First-principles data

Within r2SCAN on HSE06 geometries, Sc on Si's site next to Sc on Si's site in 4H-SiC in P63mc (4H polytype, charge -1, spin 1/2, on the quasi-cubic site of Si and the quasi-cubic site of Si, about C1 symmetry, nucleus: C with 4 Si at 1.89 to 1.92 Å, 3.04 Å from the atom with the most spin) (remark: in a test radical the isotropic part was over 25% off the all-electron value) is found to have a ¹³C isotropic hyperfine parameter a_iso of 7.76 MHz and an axial component b of the carbon-13 hyperfine tensor (A∥ = a + 2b) of 4.56 MHz.

Within r2SCAN on HSE06 geometries, the Be-Ge pair (Be_C–Ge_C) in C (carbon) in Fd-3m (charge -1, spin 1/2, about C3v symmetry, nucleus: C with 4 C at 1.53 to 1.55 Å, 4.95 Å from the atom with the most spin, mean of 3 alike) (remark: in a test radical the isotropic part was over 25% off the all-electron value) is found to have a ¹³C isotropic hyperfine parameter a_iso of 19.5 MHz and an axial component b of the carbon-13 hyperfine tensor (A∥ = a + 2b) of 2.04 MHz.